We ran PBEsol on AlPdSi [F-43m] and found that its magnetic moment is 0.00 μB/atom.
We ran r²SCAN on PdLuAs [P-62m] and found that its magnetic moment is 0.00 μB/atom.
When TaK3O4 [P-62m] is calculated with r²SCAN, the magnetic moment is 0.00 μB/atom.
When SnK2Cl2F4 [I4/mmm] is calculated with r²SCAN, the magnetic moment is 0.00 μB/atom.